{"formula": "Li₂Pb₃Cl₈", "sg": "C2/m, #12", "xc": "r2SCAN+rVV10 shifted to the HSE06 gap", "onset of direct absorption at 1 per μm [eV]": 4.65, "calculated onset above band gap [eV]": 0.32, "onset of direct absorption at 10 per μm [eV]": 5.11, "direct absorption at 589 nm [per μm]": 0.00, "efficiency of an ideal solar cell 0.5 μm thick by direct absorption [%]": 0.0}
{"formula": "Hf₃O₃N₂", "sg": "Cm, #8", "xc": "r²SCAN", "volume [Å³/atom]": 14.0}
{"formula": "HfTaAl₂", "sg": "P4/mmm, #123", "xc": "r²SCAN", "states at Fermi level with spin-orbit coupling [per eV per atom]": 0.54, "cohesive energy with spin-orbit coupling [eV/atom]": 5.50}
{"formula": "CuAsF₅", "sg": "C2/c, #15", "xc": "r2SCAN+rVV10", "electron mass within layers [m_e]": 15, "electron density of states mass [m_e]": 16, "effective density of conduction states at 300 K [per cm³]": 1.7e+21, "distance to the next conduction band of its spin [eV]": 2.96, "hole mass [m_e]": 8.7, "hole mass within layers [m_e]": 8.2}